First-principles data

With r2SCAN+rVV10, we obtain for the etch step (*O)2SiF2 + HF(g) → (*O)SiF3 + *OH (HF breaking the Si-O back bond; once the site has reacted with 1 HF) on a-SiO₂ with 4.1 F atoms/nm² (Si site, starting coordination 2 F (1.56, 1.57 Å) + 2 O (1.60, 1.60 Å), rupture of the 1.60 Å bond, lateral cell area 1.45 nm²) (remark: this method missed its lab check on barriers; one patch of a glass that a learned potential made; one site of one small amorphous model; the surface is metastable, as it has a lower form) an activation energy from the adsorbed state of 1.09 eV, a saddle-point energy relative to the separated-reactant asymptote of 0.64 eV, an Ea,rev of 1.11 eV and an overall forward barrier (maximum energy rise between any two states in reaction order) of 1.09 eV.
With r2SCAN+rVV10, we obtain for the reaction F* + H* → HF(g) (recombinative desorption) at facing atoms of two dimer rows (Si-F and Si-H) on Si(001)-(2×1) with no spectator adsorbates around the reaction site (2.36 nm² supercell) (remark: this method missed its lab check on barriers; a state with two lone dangling bonds may have a lower, spin-polarized form) an energy barrier of 3.07 eV and a reverse activation energy from the adsorbed products of 0.49 eV.
With HSE06-D3(BJ)//r2SCAN+rVV10, we obtain for the reaction C2H4(g) → C2H4* (addition to dangling bonds; one C atom bonds to each site) at the two atoms of one dimer (bare Ge and bare Ge) on otherwise Cl-covered Ge(001) with a (2×1) reconstruction (2.56 nm² supercell) (remark: r2SCAN+rVV10 missed its lab check on barriers) an activation energy from the adsorbed state of 0.35 eV, a ΔETS with reactants at infinite separation as reference of -0.77 eV and an Ea,rev of 1.02 eV.